amorphous HfO2 film surface with an areal OH density of 6.7/nm², trimethylgallium adsorbed on a full inhibitor layer of (dimethylamino)trimethylsilane (bound by SiMe3(NMe2) + H* → SiC3H9* + C2H7N; 2.5 per nm²), less one molecule per cell,, at a gas pressure of 10 Pa, in a 1.19 nm² simulation cell by transition-state theory on ωB97M-V//r2SCAN+rVV10 (remark: not checked against measurements; one patch of a glass that a learned potential made; with estimated vibrations) -> base-10 logarithm of the equilibrium fractional coverage of the intact adsorbate at 250 °C, without reactions -4.6